Crystal & Symmetry & Functional & Result \\
\hline
MnTiO2F2 & I41md & r²SCAN+U & net magnetic moment 0.00 μB per atom \\
TcZr$_{2}$Li & Fm-3m & anisotropic Eliashberg theory in PBEsol & superconducting temperature by anisotropic Eliashberg theory 2.9 K \\
barium disulfate & P2/c & DFT-r2SCAN & theoretical band gap 6.17 eV \\
LuMg2TaO6 & R3 & DFT-HSE06 & theoretical least direct gap 6.30 eV; density 7.25 g/cm³; energy above competing phases 35 meV/atom \\
CrNbGe & P-62m & DFT-r2SCAN & largest atomic moment 2.68 μB; size of the spin polarisation at Fermi level 69 % \\
Na3CrO4 & I-42m & r²SCAN+U & volume 14.6 Å³ per atom \\
Mn$_{3}$Sr$_{4}$O$_{9}$ & Cm & r²SCAN+U & net magnetic moment 0.00 μB per atom \\
ZrZn$_{2}$Sr$_{2}$N$_{4}$ & R-3m & DFT-r2SCAN & density 6.02 g/cm³; energy above competing phases 14 meV/atom; cohesive energy 4.41 eV/atom \\